Computed values

Within rev-vdW-DF2, solid Nb(NEt2)5 (molecular crystal, space group P1, 3 formula units per primitive cell) is found to have a mean Nb–N bond distance of 2.047 angstrom, a shortest intermolecular hydrogen–hydrogen contact distance of 2.07 angstrom, an intermolecular d_min(C···H) of 2.74 angstrom and a shortest intermolecular carbon–carbon contact distance of 3.56 angstrom.